First-principles data

When In4SnTe4 (space group I-4) is calculated with r2SCAN+rVV10, the compression modulus is 27 GPa.
When Bi7Ga2O11 (space group Aem2) is calculated with r2SCAN+rVV10, the volumetric mass density is 8.82 g/cc, the ΔE vs. competing phases is 75 meV atom⁻¹, the cohesive energy is 4.09 eV atom⁻¹ and the electronic density of states at the Fermi level N(EF) is 0.09 per eV per atom.
We ran G0W0@r2SCAN (with r2SCAN's spin-orbit coupling added) on Ca2MgTe3 (space group R-3m) and found that its computed min. direct gap (G0W0, incl. SOC) is 3.56 eV and its computed minimum direct gap minus fundamental gap from G0W0 with spin-orbit coupling is 0.93 eV.
When Mn4Al5Si3 (space group P4mm) is calculated with Meep, on r2SCAN+rVV10, the wire-grid polarizer extinction ratio at 365 nm is 56.9 dB and the transmittance of the wire-grid polariser at a wavelength of 365 nm is 57 %.